First-principles data

monoclinic hafnium(IV) oxide in P2$_{1}$/c, defect pair of a H interstitial and interstitial O, net spin moment: 0 μB for charge +1, 1 μB for charge 0, metastable defect configuration for charge 0 by HISS (remark: a lower electronic state was found; one charge is never the lowest (negative U); such values missed their lab check) → Franck–Condon shift d$_{FC}$ in charge state +1, from the geometry of charge state 0 3.25 eV, Huang–Rhys S of the final charge state +1 after a vertical transition at the geometry of charge state 0 63, effective harmonic phonon energy of the q = +1 potential energy curve in the +1/0 configuration coordinate diagram 50 meV, effective harmonic phonon energy of the q = 0 potential energy curve in the +1/0 configuration coordinate diagram 34 meV
hafnium zirconate in Pc, defect pair of a Si atom occupying a Hf lattice site and the O vacancy, O site, 2 Hf + 1 Zr neighbours at a mean 2.11 Å, net moment 0 μB at charge 0 and 1 μB at charge -1, metastable form at charge 0 by HISS (remark: such values missed their lab check) → Franck–Condon shift d$_{FC}$ in charge state 0, from the geometry of charge state -1 1.13 eV, Franck–Condon shift d$_{FC}$ in charge state -1, from the geometry of charge state 0 1.16 eV
monoclinic gallium sesquioxide, defect pair of a F atom occupying an O lattice site and the Ga vacancy, CN(Ga site) = 4 O at 1.84 Å on average, CN(O site) = 3 Ga at 1.91 Å on average, total moment 2 μ_B in the 0 charge state and 1 μ_B in the -1 charge state by HSE06 hybrid DFT (remark: such values missed their lab check) → Franck–Condon shift d$_{FC}$ in charge state 0, from the geometry of charge state -1 1.02 eV, Huang–Rhys S of the final charge state 0 after a vertical transition at the geometry of charge state -1 24, effective harmonic phonon energy of the q = 0 potential energy curve in the 0/-1 configuration coordinate diagram 35 meV, Franck–Condon shift d$_{FC}$ in charge state -1, from the geometry of charge state 0 1.51 eV, Huang–Rhys S of the final charge state -1 after a vertical transition at the geometry of charge state 0 36, effective harmonic phonon energy of the q = -1 potential energy curve in the 0/-1 configuration coordinate diagram 38 meV
beta-carborundum, N interstitial, spin state with total moment 1 μB for defect charge 0 and 0 μB for defect charge -1 by HSE06 hybrid DFT (remark: a lower electronic state was found; such values missed their lab check) → Franck–Condon shift d$_{FC}$ in charge state 0, from the geometry of charge state -1 0.80 eV, Huang–Rhys S of the final charge state 0 after a vertical transition at the geometry of charge state -1 20, effective harmonic phonon energy of the q = 0 potential energy curve in the 0/-1 configuration coordinate diagram 38 meV, Franck–Condon shift d$_{FC}$ in charge state -1, from the geometry of charge state 0 1.03 eV, Huang–Rhys S of the final charge state -1 after a vertical transition at the geometry of charge state 0 17, effective harmonic phonon energy of the q = -1 potential energy curve in the 0/-1 configuration coordinate diagram 58 meV
beta-trisilicon tetranitride, defect pair of an Al atom occupying a Si lattice site and the N vacancy, N site surrounded by 3 Si atoms averaging 1.73 Å away, m$_{tot}$(q = +1) = 1 μB, m$_{tot}$(q = 0) = 0 μB by r2SCAN meta-GGA (remark: one charge is never the lowest (negative U); one charge would lose its carrier to a band; from an extrapolated curve; such values missed their lab check) → Franck–Condon shift d$_{FC}$ in charge state +1, from the geometry of charge state 0 1.19 eV, Huang–Rhys S of the final charge state +1 after a vertical transition at the geometry of charge state 0 33
diamond cubic Si in Fd-3m, B on Si's site next to Se on Si's site, net spin 0 μB at charge +1 and 1 μB at charge 0 by HSE06 hybrid DFT (remark: such values missed their lab check) → Franck–Condon shift d$_{FC}$ in charge state +1, from the geometry of charge state 0 0.03 eV, Huang–Rhys S of the final charge state +1 after a vertical transition at the geometry of charge state 0 0.92, effective harmonic phonon energy of the q = +1 potential energy curve in the +1/0 configuration coordinate diagram 33 meV, Franck–Condon shift d$_{FC}$ in charge state 0, from the geometry of charge state +1 0.03 eV, Huang–Rhys S of the final charge state 0 after a vertical transition at the geometry of charge state +1 0.90, effective harmonic phonon energy of the q = 0 potential energy curve in the +1/0 configuration coordinate diagram 33 meV
bixbyite diindium trioxide in Ia$\bar{3}$, defect pair of a N atom occupying an O lattice site and the O vacancy, net spin moment: 1 μB for charge +2, 0 μB for charge +1, metastable defect configuration for charge +1 by r2SCAN meta-GGA (remark: one charge is never the lowest (negative U); such values missed their lab check) → Franck–Condon shift d$_{FC}$ in charge state +2, from the geometry of charge state +1 0.74 eV, Huang–Rhys S of the final charge state +2 after a vertical transition at the geometry of charge state +1 26, effective harmonic phonon energy of the q = +2 potential energy curve in the +2/+1 configuration coordinate diagram 23 meV, Franck–Condon shift d$_{FC}$ in charge state +1, from the geometry of charge state +2 0.88 eV, Huang–Rhys S of the final charge state +1 after a vertical transition at the geometry of charge state +2 25, effective harmonic phonon energy of the q = +1 potential energy curve in the +2/+1 configuration coordinate diagram 30 meV
monoclinic zirconium(IV) oxide, Cl atom occupying an O lattice site, O site surrounded by 3 Zr atoms averaging 2.09 Å away, m$_{tot}$(q = 0) = 1 μB, m$_{tot}$(q = -1) = 0 μB by DD-r²SCAN (remark: a lower electronic state was found; such values missed their lab check) → Franck–Condon shift d$_{FC}$ in charge state 0, from the geometry of charge state -1 0.65 eV, Huang–Rhys S of the final charge state 0 after a vertical transition at the geometry of charge state -1 13, effective harmonic phonon energy of the q = 0 potential energy curve in the 0/-1 configuration coordinate diagram 40 meV, Franck–Condon shift d$_{FC}$ in charge state -1, from the geometry of charge state 0 0.50 eV, Huang–Rhys S of the final charge state -1 after a vertical transition at the geometry of charge state 0 9.5, effective harmonic phonon energy of the q = -1 potential energy curve in the 0/-1 configuration coordinate diagram 37 meV
rutile tin(IV) oxide in P4$_{2}$/mnm, vanadium atom occupying a Sn lattice site, spin state with total moment 1 μB for defect charge +2 and 0 μB for defect charge +1 by DD-r²SCAN (remark: from an extrapolated curve; such values missed their lab check) → Franck–Condon shift d$_{FC}$ in charge state +2, from the geometry of charge state +1 1.42 eV, Huang–Rhys S of the final charge state +2 after a vertical transition at the geometry of charge state +1 45
magnesium monoxide, H interstitial, spin state with total moment 0 μB for defect charge +1 and 1 μB for defect charge 0 by DD-r²SCAN (remark: one charge is never the lowest (negative U); from an extrapolated curve; such values missed their lab check) → Franck–Condon shift d$_{FC}$ in charge state 0, from the geometry of charge state +1 3.25 eV
wurtzite ZnO in P63mc, As on O's site, net spin 1 μB at charge +4 and 0 μB at charge +3 by HSE06 hybrid DFT (remark: it has rearranged away from the named sites; one charge is never the lowest (negative U); the same atoms are lower as another defect; an unsure charge correction; such values missed their lab check) → Franck–Condon shift d$_{FC}$ in charge state +4, from the geometry of charge state +3 0.87 eV, Huang–Rhys S of the final charge state +4 after a vertical transition at the geometry of charge state +3 35, effective harmonic phonon energy of the q = +4 potential energy curve in the +4/+3 configuration coordinate diagram 21 meV, Franck–Condon shift d$_{FC}$ in charge state +3, from the geometry of charge state +4 0.97 eV, Huang–Rhys S of the final charge state +3 after a vertical transition at the geometry of charge state +4 35, effective harmonic phonon energy of the q = +3 potential energy curve in the +4/+3 configuration coordinate diagram 24 meV
sapphire (aluminum(III) oxide), defect pair of a Ga atom occupying an Al lattice site and a H interstitial, net spin moment: 1 μB for charge -2, 0 μB for charge -3, metastable defect configuration for charge -3 by HISS (remark: the pair isn't bound at some charges; such values missed their lab check) → Franck–Condon shift d$_{FC}$ in charge state -2, from the geometry of charge state -3 1.60 eV, Huang–Rhys S of the final charge state -2 after a vertical transition at the geometry of charge state -3 23, effective harmonic phonon energy of the q = -2 potential energy curve in the -2/-3 configuration coordinate diagram 61 meV, Franck–Condon shift d$_{FC}$ in charge state -3, from the geometry of charge state -2 1.54 eV, Huang–Rhys S of the final charge state -3 after a vertical transition at the geometry of charge state -2 23, effective harmonic phonon energy of the q = -3 potential energy curve in the -2/-3 configuration coordinate diagram 59 meV